First-principles data

Au3Al in I4/mcm; r²SCAN (remark: doubtful: it includes the strain energy of another functional's geometry); enthalpy of formation: -0.20 eV per atom
Au2CdSiS2Se2 in C2; DFT-LDA; effective mass of electrons: 0.17 m_e
cubic ordered Nb$_3$As$_{0.75}$P$_{0.25}$ in #202, cell parameters taken from V$_{12}$As$_3$P; r²SCAN (remark: doubtful: the average over energy may be far from the value at the Fermi level itself, and can even change the other way); density of states within about 0.4 eV of the Fermi energy: 0.494 states/eV per atom
trigonal MgCd$_3$Se$_3$Te in #156; GGA-PBEsol (remark: without LO-TO splitting); highest Γ-point phonon frequency: 281 1/cm
tetragonal Mg$_2$GdAg in #139; GGA-PBEsol; net magnetization: 0.00 μB per atom
tetragonal ordered In$_{0.5}$Al$_{0.5}$P in #115; MACE-MPA-0 (machine-learned potential); enthalpy of formation: -0.42 eV per atom
YMnFeSi2 in F222, at 6 GPa; GGA-PBEsol; volume: 14.3 Å3/atom
tetragonal Ta$_2$Mn$_3$Al in #123, -1.2% biaxial strain parallel to (110); GGA-PBEsol; (110) out-of-plane strain: 0.989 %
monoclinic Al$_3$GaGe$_4$Se$_4$ in #12; DFT-LDA; enthalpy of formation: -0.44 eV per atom
monoclinic TlSbP$_2$S$_6$ in #4; GLLB-SC; harmonic average of the effective mass of holes over crystal directions: 1.312 m_e
monoclinic PdCo$_2$Pt$_5$Ni$_2$ in #10, -1% [100] uniaxial strain; vdW-DF2; net magnetization: 0.66 μB per atom
rhombohedral Mg$_4$RhHg$_2$Ag in #166; SevenNet-0 (machine-learned potential); B$_0$: 68 GPa
trigonal Hf$_3$GeSn$_2$ in #156; vdW-DF2; calculated bandgap: 0.00 eV
trigonal NaAg$_2$LaP$_2$ in #164; HSE (remark: doubtful: it includes the strain energy of another functional's geometry); enthalpy of formation: -0.74 eV per atom
tetragonal Ag$_3$GaTe$_4$ in #121; r2SCAN+D3(BJ)-ATM; enthalpy of formation: -0.12 eV per atom
orthorhombic Zr$_2$Al$_3$ in #43; GGA-PBEsol; calculated bandgap: 0.00 eV
orthorhombic InBiO$_4$ in #63; HSE; calculated bandgap: 1.62 eV
monoclinic Hf$_2$Nb$_3$Te$_4$ in #8; optB88-vdW; density of states within about 0.2 eV of the Fermi energy: 0.448 states/eV per atom
tetragonal Pb$_2$YFe$_3$O$_8$ in #123; PET-OMat-S (machine-learned potential); lowest zone-center optical phonon frequency (negative if imaginary): -63.62 1/cm
beta-BaHfP$_2$O$_8$; r²SCAN; effective mass of electrons: 0.73 m_e
orthorhombic Cu$_5$RuAl$_6$ in #65; PET-OMat-S (machine-learned potential); volume: 13.3 Å3/atom
tetragonal TaCoAg$_2$Al$_4$ in #123; GGA-PBEsol; net magnetization: 0.21 μB per atom
orthorhombic MnFeCoNi$_5$ in #38; HSEsol; density of states within about 0.2 eV of the Fermi energy: 0.174 states/eV per atom; spin polarization near E$_F$: 16.07 %; largest atomic spin magnetic moment: 3.828 μB
trigonal Ga$_2$SbPAs$_2$ in #156; GGA-PBEsol; enthalpy of formation: -0.09 eV per atom